Compound & Symmetry & Functional & Remark & Excess enthalpy over a mechanical mixture of R3̄m Ca₃La₂ and R3̄m Mg₃La₂ [meV per atom] \\
\hline
La₄Mg₅Ca & P2/m & DFT (PBEsol) & doubtful: the cell and its end members may not have kept one structure & -11.03 \\
La₄Mg₃Ca₃ & P2/m & PET-MAD-S 1.6 (machine-learned potential) & doubtful: the cell and its end members may not have kept one structure & -77.88 \\